- H-terminated Si(111) with one H per top-layer Si atom, etch step (*Si)3SiCl + HCl(g) → (*Si)2SiCl2 + *SiH (HCl breaking the Si-Si back bond), 1.15 nm² cell: r²SCAN+rVV10 zero-point energy contribution to the adsorption energy prior to reaction 0.03 eV